Simulation summary

Within r2SCAN meta-GGA, AgHg2BSe4 (space group I-4, #82) (+1.6% biaxial (001) strain at constant perpendicular cell length) is found to have an average nearest-neighbour interatomic distance of 2.324 Å, a shortest Hg–X distance (X in the first shell) of 2.701 Å and a longest center-to-vertex distance in the Hg coordination polyhedron of 2.774 Å.